When Ca2LaBiO6 (R-3, No. 148) is calculated with LDA (remark: doubtful: it includes the strain energy of another functional's geometry), the heat of formation is -2.54 eV atom⁻¹. When SrAl2Te4 (P4/nbm, No. 125) is calculated with PBEsol, the heat of formation is -0.82 eV atom⁻¹. We ran r2SCAN+D4 on BeHg4Te5 (Cm, No. 8) (remark: doubtful: it includes the strain energy of another functional's geometry) and found that its heat of formation is -0.21 eV atom⁻¹. When BaCuZn2 (R3m) is calculated with PET-OMat-S (machine-learned potential), the heat of formation is -0.17 eV atom⁻¹. We ran PBEsol on RuRh3Co5 (Fmm2, No. 42) and found that its heat of formation is 0.10 eV atom⁻¹. We ran BLYP on KLiCdO2 (C2/m, No. 12) and found that its heat of formation is -1.50 eV atom⁻¹. When Ba4Mg4AsP3O2 (Amm2) is calculated with PBEsol, the heat of formation is -1.45 eV atom⁻¹. We ran PET-OMat-S (machine-learned potential) on ZrNbMn4 (P-3m1, No. 164) and found that its heat of formation is -0.21 eV atom⁻¹.